Compound; Space group; Theory; Result
HfScN; #156; r2SCAN; "imaginary part of the interband dielectric function at 3 eV 8.1; imaginary part of the interband dielectric function at 5 eV 7.5"
ordered LaSb0.5P0.5; #166; r2SCAN+rVV10; "imaginary part of the interband dielectric function at 0.5 eV 8.8; imaginary part of the interband dielectric function at 0.75 eV 12; imaginary part of the interband dielectric function at 1 eV 11; imaginary part of the interband dielectric function at 1.25 eV 11; imaginary part of the interband dielectric function at 1.5 eV 10; imaginary part of the interband dielectric function at 2 eV 7.6"
ordered CaTa0.5Nb0.5N2; #10; r2SCAN; "imaginary part of the interband dielectric function at 3 eV 7.4; imaginary part of the interband dielectric function at 5 eV 3.4"
Hf2TiAgC; P4/mmm; r2SCAN; "imaginary part of the interband dielectric function at 0.5 eV 7.9; imaginary part of the interband dielectric function at 0.75 eV 13; imaginary part of the interband dielectric function at 1 eV 20; imaginary part of the interband dielectric function at 1.25 eV 20; imaginary part of the interband dielectric function at 1.5 eV 19; imaginary part of the interband dielectric function at 2 eV 17"
Au5Cu; #12; r2SCAN; "imaginary part of the interband dielectric function at 3 eV 7.3; imaginary part of the interband dielectric function at 5 eV 4.7"
Sr2ScPt4Ge3; P-4m2; r2SCAN; "imaginary part of the interband dielectric function at 3 eV 12; imaginary part of the interband dielectric function at 5 eV 6.7"
Zn2Lu; #74; r2SCAN; "imaginary part of the interband dielectric function at 3 eV 8.0; imaginary part of the interband dielectric function at 5 eV 9.5"
Ga8Ni3Zr3; #12; r2SCAN; "imaginary part of the interband dielectric function at 0.5 eV 57; imaginary part of the interband dielectric function at 0.75 eV 43; imaginary part of the interband dielectric function at 1 eV 40; imaginary part of the interband dielectric function at 1.25 eV 33; imaginary part of the interband dielectric function at 1.5 eV 26; imaginary part of the interband dielectric function at 2 eV 24"
NiNbP2; #62; r2SCAN; "imaginary part of the interband dielectric function at 0.5 eV 45; imaginary part of the interband dielectric function at 0.75 eV 39; imaginary part of the interband dielectric function at 1 eV 35; imaginary part of the interband dielectric function at 1.25 eV 34; imaginary part of the interband dielectric function at 1.5 eV 26; imaginary part of the interband dielectric function at 2 eV 18"
Bi4Pd6Ca; #187; r2SCAN; "imaginary part of the interband dielectric function at 3 eV 10; imaginary part of the interband dielectric function at 5 eV 6.7"
Ca2Au15In2; R-3m; r2SCAN; "imaginary part of the interband dielectric function at 0.5 eV 123; imaginary part of the interband dielectric function at 0.75 eV 57; imaginary part of the interband dielectric function at 1 eV 36; imaginary part of the interband dielectric function at 1.25 eV 23; imaginary part of the interband dielectric function at 1.5 eV 18; imaginary part of the interband dielectric function at 2 eV 11"
InAgS2; #156; r2SCAN+rVV10; "imaginary part of the interband dielectric function at 3 eV 3.4; imaginary part of the interband dielectric function at 5 eV 5.8"
GaNiS2; #160; r2SCAN; "imaginary part of the interband dielectric function at 3 eV 6.1; imaginary part of the interband dielectric function at 5 eV 5.4"
SnHf2Sc; #63; r2SCAN; "imaginary part of the interband dielectric function at 3 eV 12; imaginary part of the interband dielectric function at 5 eV 8.5"
GaY2P; #63; r2SCAN; "imaginary part of the interband dielectric function at 0.5 eV 16; imaginary part of the interband dielectric function at 0.75 eV 6.8; imaginary part of the interband dielectric function at 1 eV 9.5; imaginary part of the interband dielectric function at 1.25 eV 7.7; imaginary part of the interband dielectric function at 1.5 eV 8.3; imaginary part of the interband dielectric function at 2 eV 13"
SnSrSi; #12; r2SCAN; "imaginary part of the interband dielectric function at 3 eV 15; imaginary part of the interband dielectric function at 5 eV 6.5"